Relaxed structures from a DFT study of SiCl3F adsorbed on Si/Ti-terminated C54-TiSi2(131) (axes a < b < c)

They can include metastable forms and reference structures, such as a clean host or a free molecule. Learned potentials proposed many of the starting structures, and made any amorphous part.

A slab (Cl3FSi49Ti24), relaxed in rev-vdW-DF2 with the first 36 atoms held:
77
Lattice="11.2998 0 0 -0.3276 9.7828 0 0 0 25" pbc="T T F"
Ti 2.534 0.134 6.02
Si -0.004 1.211 6
Si 8.731 2.317 6.04
Ti 6.192 3.394 6.02
Si 3.653 4.472 6
Si 1.088 5.578 6.04
Ti 9.849 6.655 6.02
Si 7.311 7.733 6
Si 4.746 8.839 6.04
Si 6.667 0.95 6.575
Si 4.103 2.057 6.615
Ti 1.564 3.134 6.596
Si 10.325 4.211 6.575
Si 7.76 5.317 6.615
Ti 5.221 6.395 6.596
Si 2.682 7.472 6.575
Si 0.117 8.578 6.615
Ti 8.879 9.656 6.596
Si 4.083 0.167 8.302
Si 1.518 1.274 8.342
Ti 10.279 2.351 8.322
Si 7.74 3.428 8.302
Si 5.175 4.535 8.342
Ti 2.636 5.612 8.322
Si 0.098 6.689 8.302
Si 8.832 7.796 8.342
Ti 6.294 8.873 8.322
Si 8.189 1.013 8.918
Ti 5.651 2.09 8.898
Si 3.112 3.168 8.878
Si 0.547 4.274 8.918
Ti 9.308 5.351 8.898
Si 6.769 6.428 8.878
Si 4.204 7.535 8.918
Ti 1.666 8.612 8.898
Si 10.427 9.69 8.878
Si 0.515 2.391 10.626
Si 4.171 5.652 10.623
Si 7.832 8.912 10.626
Si 5.604 0.255 10.677
Ti 3.047 1.327 10.672
Si 9.261 3.522 10.683
Ti 6.701 4.59 10.684
Si 1.617 6.784 10.685
Ti 10.36 7.853 10.688
Ti 9.729 1.043 11.206
Si 7.23 2.148 11.18
Ti 2.087 4.306 11.211
Si 10.887 5.409 11.181
Ti 5.751 7.559 11.198
Si 3.244 8.671 11.196
Si 0.957 0.004 11.292
Si 4.605 3.261 11.279
Si 8.267 6.522 11.279
Ti 7.132 0.28 12.887
Si 4.682 1.27 12.868
Si 1.978 2.462 12.949
Ti 10.79 3.548 12.895
Si 8.335 4.544 12.916
Ti 3.15 6.798 12.893
Si 0.702 7.816 12.916
Si 5.628 5.733 12.97
Si 9.292 8.995 12.974
Ti 6.203 3.257 13.446
Ti 9.87 6.527 13.443
Ti 2.559 0.014 13.504
Si 11.239 1.059 13.482
Si 8.739 2.113 13.522
Si 3.628 4.304 13.484
Si 1.101 5.378 13.524
Si 7.281 7.57 13.486
Si 4.788 8.597 13.514
F 2.755 0.321 15.709
Cl 5.155 1.739 16.693
Si 3.194 1.299 16.938
Cl 2.009 2.921 16.871
Cl 2.904 0.199 18.609

A slab (Cl3FSi49Ti24), relaxed in rev-vdW-DF2 with the first 36 atoms held:
77
Lattice="11.2998 0 0 -0.3276 9.7828 0 0 0 25" pbc="T T F"
Ti 2.534 0.134 6.02
Si -0.004 1.211 6
Si 8.731 2.317 6.04
Ti 6.192 3.394 6.02
Si 3.653 4.472 6
Si 1.088 5.578 6.04
Ti 9.849 6.655 6.02
Si 7.311 7.733 6
Si 4.746 8.839 6.04
Si 6.667 0.95 6.575
Si 4.103 2.057 6.615
Ti 1.564 3.134 6.596
Si 10.325 4.211 6.575
Si 7.76 5.317 6.615
Ti 5.221 6.395 6.596
Si 2.682 7.472 6.575
Si 0.117 8.578 6.615
Ti 8.879 9.656 6.596
Si 4.083 0.167 8.302
Si 1.518 1.274 8.342
Ti 10.279 2.351 8.322
Si 7.74 3.428 8.302
Si 5.175 4.535 8.342
Ti 2.636 5.612 8.322
Si 0.098 6.689 8.302
Si 8.832 7.796 8.342
Ti 6.294 8.873 8.322
Si 8.189 1.013 8.918
Ti 5.651 2.09 8.898
Si 3.112 3.168 8.878
Si 0.547 4.274 8.918
Ti 9.308 5.351 8.898
Si 6.769 6.428 8.878
Si 4.204 7.535 8.918
Ti 1.666 8.612 8.898
Si 10.427 9.69 8.878
Si 0.517 2.39 10.626
Si 4.172 5.652 10.626
Si 7.828 8.913 10.623
Si 5.602 0.262 10.685
Ti 3.045 1.331 10.687
Si 9.261 3.516 10.677
Ti 6.704 4.588 10.672
Si 1.618 6.783 10.683
Ti 10.359 7.851 10.684
Ti 9.736 1.037 11.198
Si 7.229 2.149 11.196
Ti 2.087 4.304 11.205
Si 10.887 5.409 11.18
Ti 5.745 7.567 11.211
Si 3.245 8.67 11.181
Si 0.952 0 11.279
Si 4.614 3.264 11.292
Si 8.262 6.522 11.28
Ti 7.135 0.276 12.893
Si 4.687 1.293 12.915
Ti 10.789 3.541 12.887
Si 8.339 4.531 12.869
Si 5.635 5.722 12.95
Ti 3.147 6.809 12.895
Si 0.693 7.805 12.916
Si 1.977 2.473 12.974
Si 9.286 8.994 12.97
Ti 2.556 0.005 13.443
Ti 9.86 6.518 13.446
Si -0.034 1.048 13.486
Si 8.773 2.075 13.514
Ti 6.216 3.275 13.503
Si 3.597 4.32 13.482
Si 1.097 5.374 13.522
Si 7.285 7.565 13.485
Si 4.758 8.639 13.524
F 6.406 3.576 15.709
Cl 8.803 4.993 16.7
Si 6.842 4.551 16.941
Cl 5.657 6.172 16.875
Cl 6.551 3.446 18.608

A slab (Cl3FSi49Ti24), relaxed in rev-vdW-DF2 with the first 36 atoms held:
77
Lattice="11.2998 0 0 -0.3276 9.7828 0 0 0 25" pbc="T T F"
Ti 2.534 0.134 6.02
Si -0.004 1.211 6
Si 8.731 2.317 6.04
Ti 6.192 3.394 6.02
Si 3.653 4.472 6
Si 1.088 5.578 6.04
Ti 9.849 6.655 6.02
Si 7.311 7.733 6
Si 4.746 8.839 6.04
Si 6.667 0.95 6.575
Si 4.103 2.057 6.615
Ti 1.564 3.134 6.596
Si 10.325 4.211 6.575
Si 7.76 5.317 6.615
Ti 5.221 6.395 6.596
Si 2.682 7.472 6.575
Si 0.117 8.578 6.615
Ti 8.879 9.656 6.596
Si 4.083 0.167 8.302
Si 1.518 1.274 8.342
Ti 10.279 2.351 8.322
Si 7.74 3.428 8.302
Si 5.175 4.535 8.342
Ti 2.636 5.612 8.322
Si 0.098 6.689 8.302
Si 8.832 7.796 8.342
Ti 6.294 8.873 8.322
Si 8.189 1.013 8.918
Ti 5.651 2.09 8.898
Si 3.112 3.168 8.878
Si 0.547 4.274 8.918
Ti 9.308 5.351 8.898
Si 6.769 6.428 8.878
Si 4.204 7.535 8.918
Ti 1.666 8.612 8.898
Si 10.427 9.69 8.878
Si 0.513 2.388 10.624
Si 4.171 5.654 10.628
Si 7.836 8.909 10.624
Si 5.607 0.252 10.676
Ti 3.048 1.33 10.675
Si 9.256 3.523 10.686
Ti 6.701 4.595 10.685
Si 1.615 6.787 10.687
Ti 10.363 7.853 10.691
Ti 9.735 1.04 11.212
Si 7.228 2.151 11.19
Ti 2.081 4.308 11.175
Si 10.886 5.407 11.178
Ti 5.753 7.554 11.205
Si 3.243 8.673 11.188
Si 0.958 0.005 11.303
Si 4.613 3.261 11.273
Si 8.268 6.52 11.287
Ti 7.136 0.274 12.883
Si 4.694 1.288 12.867
Si 1.963 2.485 12.942
Ti 10.783 3.544 12.891
Si 8.329 4.539 12.923
Ti 3.146 6.805 12.891
Si 0.709 7.819 12.924
Si 5.633 5.724 12.985
Si 9.29 8.992 12.978
Si 3.57 4.316 13.435
Ti 9.876 6.523 13.446
Ti 2.578 0.032 13.496
Si -0.033 1.056 13.512
Si 8.745 2.1 13.512
Ti 6.193 3.253 13.485
Si 1.116 5.357 13.518
Si 7.287 7.572 13.499
Si 4.768 8.616 13.481
Cl 2.995 0.996 16.113
Cl 5.634 3.234 16.135
Cl 5.835 9.76 16.778
Si 4.84 1.481 16.905
F 4.542 1.833 18.422

A slab (Cl3FSi49Ti24), relaxed in rev-vdW-DF2 with the first 36 atoms held:
77
Lattice="11.2998 0 0 -0.3276 9.7828 0 0 0 25" pbc="T T F"
Ti 2.534 0.134 6.02
Si -0.004 1.211 6
Si 8.731 2.317 6.04
Ti 6.192 3.394 6.02
Si 3.653 4.472 6
Si 1.088 5.578 6.04
Ti 9.849 6.655 6.02
Si 7.311 7.733 6
Si 4.746 8.839 6.04
Si 6.667 0.95 6.575
Si 4.103 2.057 6.615
Ti 1.564 3.134 6.596
Si 10.325 4.211 6.575
Si 7.76 5.317 6.615
Ti 5.221 6.395 6.596
Si 2.682 7.472 6.575
Si 0.117 8.578 6.615
Ti 8.879 9.656 6.596
Si 4.083 0.167 8.302
Si 1.518 1.274 8.342
Ti 10.279 2.351 8.322
Si 7.74 3.428 8.302
Si 5.175 4.535 8.342
Ti 2.636 5.612 8.322
Si 0.098 6.689 8.302
Si 8.832 7.796 8.342
Ti 6.294 8.873 8.322
Si 8.189 1.013 8.918
Ti 5.651 2.09 8.898
Si 3.112 3.168 8.878
Si 0.547 4.274 8.918
Ti 9.308 5.351 8.898
Si 6.769 6.428 8.878
Si 4.204 7.535 8.918
Ti 1.666 8.612 8.898
Si 10.427 9.69 8.878
Si 0.513 2.393 10.627
Si 4.179 5.648 10.622
Si 7.828 8.91 10.629
Si 5.599 0.263 10.686
Ti 3.044 1.333 10.681
Si 9.258 3.525 10.689
Ti 6.704 4.591 10.691
Si 1.623 6.771 10.67
Ti 10.361 7.849 10.675
Ti 9.726 1.044 11.193
Si 7.229 2.146 11.18
Ti 2.097 4.295 11.198
Si 10.887 5.408 11.188
Ti 5.745 7.563 11.208
Si 3.242 8.676 11.19
Si 0.954 -0.001 11.278
Si 4.612 3.256 11.28
Si 8.271 6.524 11.295
Si 0.705 7.796 12.844
Ti 7.128 0.288 12.894
Si 4.666 1.278 12.928
Ti 10.792 3.547 12.897
Si 8.352 4.561 12.933
Ti 3.154 6.795 12.878
Si 1.978 2.471 12.977
Si 5.637 5.732 12.976
Si 9.29 8.997 12.959
Si 11.248 1.056 13.441
Ti 6.216 3.261 13.443
Si 8.752 2.111 13.52
Si 3.628 4.309 13.491
Si 1.137 5.343 13.502
Ti 9.892 6.551 13.485
Si 7.267 7.582 13.492
Si 4.755 8.63 13.515
Ti 2.197 9.77 13.491
Cl 10.443 6.949 16.125
Cl 1.797 9.134 16.151
F 10.536 0.129 16.534
Si -0.102 8.729 16.863
Cl 0.051 8.517 18.871

A slab (Cl3FSi49Ti24), relaxed in rev-vdW-DF2 with the first 36 atoms held:
77
Lattice="11.2998 0 0 -0.3276 9.7828 0 0 0 25" pbc="T T F"
Ti 2.534 0.134 6.02
Si -0.004 1.211 6
Si 8.731 2.317 6.04
Ti 6.192 3.394 6.02
Si 3.653 4.472 6
Si 1.088 5.578 6.04
Ti 9.849 6.655 6.02
Si 7.311 7.733 6
Si 4.746 8.839 6.04
Si 6.667 0.95 6.575
Si 4.103 2.057 6.615
Ti 1.564 3.134 6.596
Si 10.325 4.211 6.575
Si 7.76 5.317 6.615
Ti 5.221 6.395 6.596
Si 2.682 7.472 6.575
Si 0.117 8.578 6.615
Ti 8.879 9.656 6.596
Si 4.083 0.167 8.302
Si 1.518 1.274 8.342
Ti 10.279 2.351 8.322
Si 7.74 3.428 8.302
Si 5.175 4.535 8.342
Ti 2.636 5.612 8.322
Si 0.098 6.689 8.302
Si 8.832 7.796 8.342
Ti 6.294 8.873 8.322
Si 8.189 1.013 8.918
Ti 5.651 2.09 8.898
Si 3.112 3.168 8.878
Si 0.547 4.274 8.918
Ti 9.308 5.351 8.898
Si 6.769 6.428 8.878
Si 4.204 7.535 8.918
Ti 1.666 8.612 8.898
Si 10.427 9.69 8.878
Si 0.514 2.391 10.623
Si 4.174 5.651 10.626
Si 7.83 8.913 10.626
Si 5.603 0.261 10.683
Ti 3.044 1.329 10.684
Si 9.259 3.523 10.685
Ti 6.703 4.592 10.687
Si 1.619 6.777 10.677
Ti 10.362 7.848 10.672
Ti 9.73 1.045 11.212
Si 7.23 2.148 11.181
Ti 2.093 4.298 11.198
Si 10.887 5.41 11.196
Ti 5.744 7.565 11.205
Si 3.245 8.67 11.18
Si 0.948 0 11.28
Si 4.61 3.261 11.279
Si 8.272 6.525 11.292
Ti 7.132 0.287 12.895
Si 4.678 1.283 12.915
Ti 10.793 3.537 12.893
Si 8.344 4.554 12.915
Ti 3.147 6.802 12.887
Si 0.697 7.792 12.871
Si 1.971 2.472 12.969
Si 5.634 5.734 12.974
Si 9.293 8.983 12.95
Ti 6.213 3.266 13.443
Ti 2.219 9.779 13.445
Si -0.029 1.044 13.486
Si 8.743 2.117 13.524
Si 3.623 4.309 13.486
Si 1.131 5.336 13.514
Ti 9.873 6.535 13.503
Si 7.254 7.581 13.481
Si 4.755 8.635 13.521
F 10.054 6.826 15.708
Cl 1.147 8.233 16.72
Si 10.484 7.796 16.947
Cl 9.303 9.421 16.876
Cl 10.175 6.687 18.608
